Computed values

| Compound | Symmetry | Case | Theory | Remark | Result |
|---|---|---|---|---|---|
| zincblende zinc(II) sulfide | F-43m | interstitial hydrogen atom, charge -1, atom: S with 4 Zn at 2.31 to 2.67 Å, 4.5 Å from the defect | HSE06 ΔSCF on r2SCAN geometries | such values missed their lab check, which had only other elements | S 2p core-level shift (CLS) referenced to the ideal bulk crystal -0.69 eV |
| monoclinic HfO2 | P21/c | S on O's site next to S on O's site, charge +2, on the O site with 3 Hf at 2.04 to 2.14 Å, atom: S with 1 S at 2.07 Å, 4 Hf at 2.42 to 3.21 Å and 2 O at 2.63 to 2.67 Å, part of the defect | r2SCAN ΔSCF | such values missed their lab check, which had only other elements | S 2p core-level shift with respect to S_O in the 0 charge state 2.66 eV; initial-state contribution to the S 2p core-level shift relative to substitutional S on the O site in charge state 0 2.78 eV; final-state screening term in ΔEB(S 2p) relative to S_O(q = 0) -0.12 eV |
| 2H-MoS2 | P63/mmc | Nb on Mo's site, 2H polytype, at the measured lattice, charge -1, atom: S with 2 Mo at 2.41 Å and 1 Nb at 2.44 Å, 2.4 Å from the defect | HSE06 ΔSCF on r2SCAN geometries | such values missed their lab check, which had only other elements | S 2p core-level shift (CLS) referenced to the ideal bulk crystal -0.69 eV |